AlSeO₄F [P1̄, triclinic], neutral O vacancy (site 1 of 4), 28-atom cell, chemical potentials of the pure elements | MACE-MPA-0+D3(BJ) (machine-learned potential) (remark: doubtful) | defect formation enthalpy ΔHf 1.24 eV
LaAg₃Zn₂ [P6/mmm, hexagonal], neutral La-on-Ag antisite defect, 36-atom cell, chemical potentials of the pure elements | PET-OMat-S (machine-learned potential) | defect formation enthalpy ΔHf 0.68 eV
ordered Sc₀.₂₅In₀.₃₇₅Ga₀.₃₇₅N [Cm, monoclinic], neutral In-on-Ga antisite defect (site 2 of 3), 32-atom cell, chemical potentials of the pure elements | DFT-r2SCAN | defect formation enthalpy ΔHf 0.92 eV
Fr₂PdH₆ [Fm3̄m, cubic], neutral H vacancy, 36-atom cell, chemical potentials of the pure elements | DFT-PBEsol | defect formation enthalpy ΔHf 1.03 eV
SnSTe [I4₁md, tetragonal], neutral S vacancy, 24-atom cell, chemical potentials of the pure elements | DFT (LDA) (remark: doubtful: it includes the strain energy of another functional's geometry) | defect formation enthalpy ΔHf 1.01 eV
PbGe3 [P-4m2], neutral Ge-on-Pb antisite, 32-atom cell, Ge-rich | SevenNet-l3i5 (machine-learned potential) | defect formation enthalpy ΔHf 0.21 eV
glaserite-type Rb₁.₅Na₀.₅RuO₄, neutral Ru vacancy, 42-atom cell, chemical potentials of the pure elements | r2SCAN+D3(BJ)-ATM | defect formation enthalpy ΔHf 10.18 eV
zinc diarsenide (ZnAs₂) [I4₁22, tetragonal], neutral As vacancy, As-rich limit, 24-atom supercell | SevenNet-0 (machine-learned potential) | defect formation enthalpy ΔHf 0.87 eV
Fe₂ZnAl [I4/mmm, tetragonal], neutral Fe-on-Al antisite defect, 36-atom cell, chemical potentials of the pure elements | DFT-PBEsol | defect formation enthalpy ΔHf 0.72 eV
Cs2RbGaF6 [Fm-3m], neutral Rb-on-Cs antisite, 40-atom cell, from the pure elements | DFT-HSE06 (remark: doubtful: it includes the strain energy of another functional's geometry) | defect formation enthalpy ΔHf 0.12 eV
NiCu5 [Amm2], neutral Cu-on-Ni antisite, 36-atom cell, Ni-rich | DFT-r2SCAN | defect formation enthalpy ΔHf -0.18 eV
TiTaMo₂Al₈ [Imm2, orthorhombic], neutral Al vacancy (next to 8 Al, 2 Mo, 1 Ta and 1 Ti), 36-atom cell, chemical potentials of the pure elements | MACE-MPA-0 (machine-learned potential) | defect formation enthalpy ΔHf 1.35 eV
Hf₅NbAl₂C₄ [P3m1, trigonal], neutral Al vacancy (next to 6 Al, 3 Hf and 3 Nb), 36-atom cell, chemical potentials of the pure elements | PET-OMat-S (machine-learned potential) | defect formation enthalpy ΔHf 2.61 eV
NbMo₂Se₂Te₄ [P3m1, trigonal], neutral Te vacancy (site 3 of 4), 36-atom cell, chemical potentials of the pure elements | r2SCAN+rVV10 | defect formation enthalpy ΔHf 2.73 eV
Co₆NiSi₇ [C2/m, monoclinic], neutral Co vacancy (site 2 of 3), 28-atom cell, chemical potentials of the pure elements | DFT-HSE06 (remark: doubtful: it includes the strain energy of another functional's geometry) | defect formation enthalpy ΔHf 1.04 eV
ordered AlP₀.₁₂₅As₀.₆₂₅Sb₀.₂₅ [Pm, monoclinic], neutral Al self-interstitial, 48-atom cell, chemical potentials of the pure elements | DFT-HSE06 (remark: doubtful: it includes the strain energy of another functional's geometry) | defect formation enthalpy ΔHf 3.31 eV
AuCu₆Sn₅ [P6̄m2, hexagonal], neutral Au-on-Sn antisite defect (site 3 of 3), 36-atom cell, chemical potentials of the pure elements | optB88-vdW (remark: doubtful: it includes the strain energy of another functional's geometry) | defect formation enthalpy ΔHf 0.21 eV
ordered AlP₀.₄As₀.₂Sb₀.₄ [Imm2, orthorhombic], neutral As-on-P antisite defect, 70-atom cell, chemical potentials of the pure elements | DFT-HSE06 | defect formation enthalpy ΔHf 0.12 eV
Pt₃Cu₈ [C2/m, monoclinic], neutral Cu-on-Pt antisite defect (next to 11 Cu and 1 Pt), Pt-rich limit, 33-atom supercell | r2SCAN+SOC (remark: doubtful: it includes the strain energy of another functional's geometry) | defect formation enthalpy ΔHf 0.56 eV
ordered In₀.₈₇₅Ga₀.₁₂₅As₀.₇₅Sb₀.₂₅ [Pm, monoclinic], neutral Sb vacancy (next to 4 In), 32-atom cell, chemical potentials of the pure elements | DFT-r2SCAN | defect formation enthalpy ΔHf 2.38 eV
NiAgS4 [P2/c], neutral Ag vacancy, 24-atom cell, from the pure elements | DFT-HSE06 (remark: doubtful: it includes the strain energy of another functional's geometry) | defect formation enthalpy ΔHf 0.88 eV
ordered InP₀.₆Sb₀.₄ [C2, monoclinic], neutral In vacancy (site 2 of 3), 30-atom cell, chemical potentials of the pure elements | DFT-r2SCAN | defect formation enthalpy ΔHf 3.49 eV
ordered Ge₀.₅Si₆.₅C [Cm, monoclinic], neutral Si vacancy (site 3 of 10), 32-atom cell, chemical potentials of the pure elements | DFT-HSE06 (remark: doubtful: it includes the strain energy of another functional's geometry) | defect formation enthalpy ΔHf 1.94 eV
Sr2YAsO6 [R-3], neutral O vacancy, 30-atom cell, from the pure elements | SevenNet-0 (machine-learned potential) | defect formation enthalpy ΔHf 4.19 eV
ScV₂B₆ [P6/mmm, hexagonal], neutral Sc-on-vanadium antisite defect, 27-atom cell, chemical potentials of the pure elements | DFT-PBEsol | defect formation enthalpy ΔHf -0.26 eV
ordered In₀.₆₂₅Ga₀.₃₇₅P₀.₇₅Sb₀.₂₅ [Fmm2, orthorhombic], neutral Sb vacancy, 32-atom cell, chemical potentials of the pure elements | GAM (remark: doubtful: it includes the strain energy of another functional's geometry) | defect formation enthalpy ΔHf 1.97 eV
calcium tungsten oxide (CaWO₄) [P2/c, monoclinic], neutral O vacancy (4-fold site), 24-atom cell, chemical potentials of the pure elements | DFT-r2SCAN | defect formation enthalpy ΔHf 5.48 eV
MgSn3 [I4/mmm], neutral Mg vacancy, 32-atom cell, Mg-rich | DFT-r2SCAN (remark: doubtful) | defect formation enthalpy ΔHf 0.38 eV
ordered MoP₁.₅As₀.₅ [Cm, monoclinic], neutral As vacancy, 36-atom cell, chemical potentials of the pure elements | MACE-MPA-0 (machine-learned potential) | defect formation enthalpy ΔHf 1.91 eV
RbLi₂InCl₆ [R3̄, rhombohedral], neutral In self-interstitial, 30-atom cell, chemical potentials of the pure elements | DFT-r2SCAN | defect formation enthalpy ΔHf 1.44 eV
Y4CNO2 [I4/mmm], neutral N vacancy, 32-atom cell, from the pure elements | DFT (LDA) (remark: doubtful: it includes the strain energy of another functional's geometry) | defect formation enthalpy ΔHf 4.68 eV
IrAl₂O₆ [P4₂/mnm, tetragonal], neutral O vacancy (site 2 of 2), 36-atom cell, chemical potentials of the pure elements | DFT-HSE06 (remark: doubtful: it includes the strain energy of another functional's geometry) | defect formation enthalpy ΔHf 1.64 eV